Simulation summary

When the Co_{Sn} defect in rutile SnO₂ (charge -1, spin 2, about D2h symmetry, nucleus: Sn with 6 O at 2.04 to 2.09 Å, 3.15 Å from the atom with the most spin, mean of 2 alike) is calculated with PBEsol on HSE06 geometries (remark: the isotropic part lacks core polarization), the a_iso(¹¹⁹Sn) is 70.6 MHz and the axial component b of the tin-119 hyperfine tensor (A∥ = A_iso + 2b) is 0.69 MHz.